DFT results

At the r²SCAN level, In2GaBP4 [I-42m] shows a second-order elastic constant C33 of 150.0 GPa, a second-order elastic constant C44 of 64.92 GPa, a Poisson's ratio νH in the Hill approximation of 0.253, a calculated Vickers hardness (empirical relation) of 7.854 GPa, an isotropic aggregate VP of 5.947 km/s and a transverse wave speed cT in a polycrystalline solid of 3.418 km/s.
At the GGA-PBEsol level, Co2Cu2MoZr3 [P4mm] (in the unit cell of Ti3MoCo2Cu2) shows a second-order elastic constant C33 of 332.5 GPa, a second-order elastic constant C44 of 106.3 GPa, a Poisson's ratio νH in the Hill approximation of 0.382, an isotropic aggregate VP of 6.236 km/s, a transverse wave speed cT in a polycrystalline solid of 2.729 km/s and a Debye temperature from elastic constants of 388.6 K.
According to HSE, LaOsRuSi2 [I-4m2] has a second-order elastic constant C33 of 178.8 GPa, a second-order elastic constant C44 of 84.26 GPa, a Poisson's ratio νH in the Hill approximation of 0.226, an isotropic aggregate VP of 5.315 km/s, a transverse wave speed cT in a polycrystalline solid of 3.161 km/s and a Debye temperature from elastic constants of 399.7 K.
At the GGA-PBEsol level, CaZn2O3 [I-4m2] shows a second-order elastic constant C33 of 117.9 GPa, a second-order elastic constant C44 of 26.05 GPa, a Poisson's ratio νH in the Hill approximation of 0.403, an isotropic aggregate VP of 5.740 km/s, a transverse wave speed cT in a polycrystalline solid of 2.319 km/s and a Debye temperature from elastic constants of 329.2 K.
At the vdW-DF2 level, PtSe2 (platinum(IV) selenide) [R-3m] shows a second-order elastic constant C33 of 26.73 GPa, a second-order elastic constant C44 of 2.76 GPa and a Poisson's ratio νH in the Hill approximation of 0.316.
At the DFT-LDA level, ScTi3Bi2P2 [P3m1] shows a second-order elastic constant C33 of 163.9 GPa, a second-order elastic constant C44 of 97.73 GPa, a Poisson's ratio νH in the Hill approximation of 0.324, an isotropic aggregate VP of 4.758 km/s, a transverse wave speed cT in a polycrystalline solid of 2.428 km/s and a Debye temperature from elastic constants of 306.1 K.
At the GGA-PBEsol level, Ag4NiSc5 [P4/mmm] shows a second-order elastic constant C33 of 114.0 GPa, a second-order elastic constant C44 of 47.34 GPa, a Poisson's ratio νH in the Hill approximation of 0.348, an isotropic aggregate VP of 4.668 km/s, a transverse wave speed cT in a polycrystalline solid of 2.251 km/s and a Debye temperature from elastic constants of 285.0 K.
According to r²SCAN, CInY2 [P6_3/mmc] has a second-order elastic constant C33 of 152.4 GPa, a second-order elastic constant C44 of 34.83 GPa, a Poisson's ratio νH in the Hill approximation of 0.253, an isotropic aggregate VP of 4.845 km/s, a transverse wave speed cT in a polycrystalline solid of 2.787 km/s and a Debye temperature from elastic constants of 324.1 K.
At the r²SCAN level, Mg2Y3Sn [P-3m1] shows a second-order elastic constant C33 of 119.8 GPa, a second-order elastic constant C44 of 26.65 GPa, a Poisson's ratio νH in the Hill approximation of 0.260, an isotropic aggregate VP of 4.573 km/s, a transverse wave speed cT in a polycrystalline solid of 2.603 km/s and a Debye temperature from elastic constants of 288.2 K.
According to GGA-PBEsol, BPd [I4_1/amd] (in the unit cell of CoB) has a second-order elastic constant C33 of 1200 GPa, a second-order elastic constant C44 of 220.0 GPa, a Poisson's ratio νH in the Hill approximation of 0.390, an isotropic aggregate VP of 9.162 km/s, a transverse wave speed cT in a polycrystalline solid of 3.895 km/s and a Debye temperature from elastic constants of 666.8 K.
At the r²SCAN level, C3NV2Zr2 [R-3m] (in the unit cell of Ti2V2C3N) shows a second-order elastic constant C33 of 669.9 GPa, a second-order elastic constant C44 of 313.8 GPa, a Poisson's ratio νH in the Hill approximation of 0.283, an isotropic aggregate VP of 10.19 km/s, a transverse wave speed cT in a polycrystalline solid of 5.602 km/s and a Debye temperature from elastic constants of 883.1 K.
According to r²SCAN, As2Mg4PRb [P4/mmm] (in the unit cell of CsMg4PAs2) has a second-order elastic constant C33 of 38.99 GPa, a second-order elastic constant C44 of 4.27 GPa and a Poisson's ratio νH in the Hill approximation of 0.263.
At the HSE06+D3(BJ) level, NiO2 (nickel(IV) oxide) [P6_3mc] shows a second-order elastic constant C33 of 45.20 GPa, a second-order elastic constant C44 of 9.85 GPa and a Poisson's ratio νH in the Hill approximation of 0.235.
According to GGA-PBEsol, Al5Co4Ir [P4/mmm] has a second-order elastic constant C33 of 342.4 GPa, a second-order elastic constant C44 of 145.9 GPa, a Poisson's ratio νH in the Hill approximation of 0.252, an isotropic aggregate VP of 6.766 km/s, a transverse wave speed cT in a polycrystalline solid of 3.894 km/s and a Debye temperature from elastic constants of 566.9 K.
According to Hartree-Fock+SOC, IrKTe2 [P-3m1] has a second-order elastic constant C33 of 65.83 GPa, a second-order elastic constant C44 of 21.28 GPa, a Poisson's ratio νH in the Hill approximation of 0.219, an isotropic aggregate VP of 3.639 km/s, a transverse wave speed cT in a polycrystalline solid of 2.182 km/s and a Debye temperature from elastic constants of 230.2 K.
According to r²SCAN, Al4CoNiW2 [P4mm] has a second-order elastic constant C33 of 255.4 GPa, a second-order elastic constant C44 of 113.9 GPa, a Poisson's ratio νH in the Hill approximation of 0.301, an isotropic aggregate VP of 5.878 km/s, a transverse wave speed cT in a polycrystalline solid of 3.134 km/s and a Debye temperature from elastic constants of 439.0 K.